Calculated properties

1. sphalerite-structure AlN:(Mg,Ge) with 25 at.% Mg and 25 at.% Ge relative to all cations, zero pressure, one Al24Mg12Ge12N48 SQS: HSE06 on r2SCAN+rVV10 geometries (remark: not checked against measurements) valence band offset relative to the wurtzite phase (anion-aligned) -0.07 eV, CBO with respect to the wurtzite phase (anion-aligned, positive if higher than in wurtzite) -0.04 eV
2. halite-structured Al0.67Sc0.33N with a cation-site Hf occupancy of 4.17% and an anion-site C occupancy of 4.17%, zero pressure, one Al30Sc16Hf2C2N46 SQS: HSE06 on r2SCAN+rVV10 geometries (remark: not checked against measurements) valence band offset relative to the wurtzite phase (anion-aligned) 0.27 eV, CBO with respect to the wurtzite phase (anion-aligned, positive if higher than in wurtzite) -1.03 eV
3. sphalerite-structure GaN:(Be,Hf) with 4.17 at.% Be and 4.17 at.% Hf relative to all cations, zero pressure, one Ga44Be2Hf2N48 SQS: HSE06 on r2SCAN+rVV10 geometries (remark: not checked against measurements) valence band offset relative to the wurtzite phase (anion-aligned) 0.03 eV, CBO with respect to the wurtzite phase (anion-aligned, positive if higher than in wurtzite) -0.22 eV
4. Sb-doped layered hexagonal GaN (16.7% of cation sites, layers held flat), zero pressure, one Ga40Sb8N48 SQS: HSE06 on r2SCAN+rVV10 geometries (remark: not checked against measurements) valence band offset relative to the wurtzite phase (anion-aligned) -0.62 eV, CBO with respect to the wurtzite phase (anion-aligned, positive if higher than in wurtzite) -0.40 eV